Simulation summary

At the PBEsol level, tetragonal CoLaSn₅ in P4/mmm shows a near-Fermi-level density of states (DOS, window half-width ≈ 0.2 eV) of 0.588 states/eV per atom, a VRH shear modulus G of 31.01 GPa, an aggregate Young's modulus Y (VRH) of 81.79 GPa, a single-crystal elastic constant C11 of 112.1 GPa, a single-crystal elastic constant C12 of 62.77 GPa and a single-crystal elastic constant C13 of 49.75 GPa. According to PBEsol, Cd3N2 in R-3c has a near-Fermi-level density of states (DOS, window half-width ≈ 0.2 eV) of 0.127 states/eV per atom. According to BEEF-vdW, CaPd2Sn in R-3m has a near-Fermi-level density of states (DOS, window half-width ≈ 0.2 eV) of 0.535 states/eV per atom and an avg. Fermi velocity v_F of 6.715 10⁵ m/s. At the r2SCAN level, orthorhombic GaSe₂Y₃ in Immm ((001) plane strained biaxially by -2%) shows a near-Fermi-level density of states (DOS, window half-width ≈ 0.2 eV) of 0.191 states/eV per atom, a strain energy of 9.054 meV/atom and a mean in-plane stress σ_∥ (positive = tensile) of -3.032 GPa. At the r2SCAN+rVV10 level, MgZr2Al in P4/mmm shows a near-Fermi-level density of states (DOS, window half-width ≈ 0.2 eV) of 0.671 states/eV per atom and an avg. Fermi velocity v_F of 3.504 10⁵ m/s. According to LDA, Mo2SeTe3 in Pm (-3% uniaxial strain along [100]) has a near-Fermi-level density of states (DOS, window half-width ≈ 0.2 eV) of 0.271 states/eV per atom, a strain energy of 6.593 meV/atom and a σ (uniaxial, tension positive) of -3.207 GPa. According to r2SCAN+rVV10, tetragonal CoCuP in P4/nmm has a near-Fermi-level density of states (DOS, window half-width ≈ 0.2 eV) of 0.609 states/eV per atom, a spin polarization near E_F of 28.92 % and a highest spin magnetic moment among all atomic sites of 0.380 μ_B. According to rev-vdW-DF2, L12 CuPd₃ has a near-Fermi-level density of states (DOS, window half-width ≈ 0.2 eV) of 1.035 states/eV per atom. According to BEEF-vdW, cubic AuMoTi₂ in Fm3̄m has a near-Fermi-level density of states (DOS, window half-width ≈ 0.2 eV) of 1.015 states/eV per atom and an avg. Fermi velocity v_F of 3.011 10⁵ m/s. At the optB88-vdW level, Sc2SeS in R3m shows a near-Fermi-level density of states (DOS, window half-width ≈ 0.2 eV) of 0.238 states/eV per atom and an avg. Fermi velocity v_F of 2.624 10⁵ m/s. According to LDA (VWN), tetragonal CdSc₂Si₂ in P4/mbm has a near-Fermi-level density of states (DOS, window half-width ≈ 0.2 eV) of 0.373 states/eV per atom. At the AM05 level, trigonal AgCu₂Sn₂ in P3̄m1 (remark: doubtful) shows a near-Fermi-level density of states (DOS, window half-width ≈ 0.2 eV) of 0.380 states/eV per atom. According to rMS-RPBEl, Sc2Co2MnRuGe4 in C222 (remark: not the ground state) has a near-Fermi-level density of states (DOS, window half-width ≈ 0.2 eV) of 0.511 states/eV per atom, a spin polarization near E_F of -6.01 % and a highest spin magnetic moment among all atomic sites of 2.957 μ_B. According to HSE06, tetragonal ordered In₀.₂₅Ga₀.₇₅Y in P4/mmm has a near-Fermi-level density of states (DOS, window half-width ≈ 0.2 eV) of 0.402 states/eV per atom. According to PBEsol, tetragonal HfInNY₂ in P4/mmm has a near-Fermi-level density of states (DOS, window half-width ≈ 0.2 eV) of 0.675 states/eV per atom, a VRH shear modulus G of 69.21 GPa, an aggregate Young's modulus Y (VRH) of 171.3 GPa, a single-crystal elastic constant C11 of 199.1 GPa, a single-crystal elastic constant C12 of 30.54 GPa and a single-crystal elastic constant C13 of 71.09 GPa. According to TM, Nb4AlC2P in P-6m2 has a near-Fermi-level density of states (DOS, window half-width ≈ 0.2 eV) of 0.368 states/eV per atom. According to LDA, rhombohedral IrNi₃Ta₂ in R3̄m (same cell size and shape as Ta₂CoNi₃) has a near-Fermi-level density of states (DOS, window half-width ≈ 0.2 eV) of 1.041 states/eV per atom. At the r2SCAN level, tetragonal Cu₃Ga₄Pt in P4/mmm (same cell size and shape as Ir₃PtGa₄) shows a near-Fermi-level density of states (DOS, window half-width ≈ 0.2 eV) of 0.321 states/eV per atom. At the PBEsol level, orthorhombic ordered Be₂Zr₀.₅Ti₀.₅ in Immm ((001) plane strained biaxially by -0.5%) shows a near-Fermi-level density of states (DOS, window half-width ≈ 0.2 eV) of 0.536 states/eV per atom, a strain energy of 0.513 meV/atom and a mean in-plane stress σ_∥ (positive = tensile) of -1.455 GPa. According to r2SCAN+rVV10, orthorhombic InPt₂Y₂ in Immm has a near-Fermi-level density of states (DOS, window half-width ≈ 0.2 eV) of 0.517 states/eV per atom. At the HSE06 level, orthorhombic NiSi in Imma (same cell size and shape as NiAl) shows a near-Fermi-level density of states (DOS, window half-width ≈ 0.2 eV) of 0.385 states/eV per atom and an avg. Fermi velocity v_F of 5.477 10⁵ m/s. At the LDA level, tetragonal CuGeMn₂ in P4/mmm shows a near-Fermi-level density of states (DOS, window half-width ≈ 0.2 eV) of 0.709 states/eV per atom, an avg. Fermi velocity v_F of 2.391 10⁵ m/s, a spin polarization near E_F of 10.62 % and a highest spin magnetic moment among all atomic sites of 2.269 μ_B. At the HSE06 level, tetragonal Ag₃Sc₂ in I4/mmm shows a near-Fermi-level density of states (DOS, window half-width ≈ 0.2 eV) of 0.478 states/eV per atom. According to PBEsol, rhombohedral AsGa₂N₄Sb₃ in R3m (same cell size and shape as In₃Ga₂N₄As) (remark: doubtful) has a near-Fermi-level density of states (DOS, window half-width ≈ 0.2 eV) of 0.247 states/eV per atom. According to r2SCAN, ZrTi3C2S2 in P3m1 has a near-Fermi-level density of states (DOS, window half-width ≈ 0.2 eV) of 0.253 states/eV per atom. At the optB88-vdW level, tetragonal RuSn₂ in I4/mcm shows a near-Fermi-level density of states (DOS, window half-width ≈ 0.2 eV) of 0.738 states/eV per atom. At the HISS level, orthorhombic B₂Ru ((100) plane strained biaxially by -0.5%) shows a near-Fermi-level density of states (DOS, window half-width ≈ 0.2 eV) of 0.103 states/eV per atom, a strain energy of 0.986 meV/atom and a mean in-plane stress σ_∥ (positive = tensile) of -3.627 GPa. According to PBEsol, cubic Ir₇Ti in Fm3̄m has a near-Fermi-level density of states (DOS, window half-width ≈ 0.2 eV) of 0.615 states/eV per atom, a VRH shear modulus G of 232.9 GPa, an aggregate Young's modulus Y (VRH) of 574.1 GPa, a single-crystal elastic constant C11 of 586.1 GPa, a single-crystal elastic constant C12 of 243.7 GPa and a single-crystal elastic constant C44 of 286.2 GPa. At the r2SCAN level, orthorhombic Nb₆TaTi in Amm2 (same cell size and shape as TiTaW₆) shows a near-Fermi-level density of states (DOS, window half-width ≈ 0.2 eV) of 1.342 states/eV per atom. According to HSE06, orthorhombic GaRuZn in Pmmm (same cell size and shape as MgRuGa) has a near-Fermi-level density of states (DOS, window half-width ≈ 0.2 eV) of 0.359 states/eV per atom and an avg. Fermi velocity v_F of 6.675 10⁵ m/s. According to LAK, tetragonal CaGaNi₂Si in I4mm has a near-Fermi-level density of states (DOS, window half-width ≈ 0.2 eV) of 0.642 states/eV per atom. At the revTPSS level, B2 AlIr in Pm3̄m (uniaxial [001] strain of -1.5%) shows a near-Fermi-level density of states (DOS, window half-width ≈ 0.2 eV) of 0.305 states/eV per atom, an avg. Fermi velocity v_F of 3.372 10⁵ m/s, a strain energy of 3.223 meV/atom and a σ (uniaxial, tension positive) of -4.838 GPa.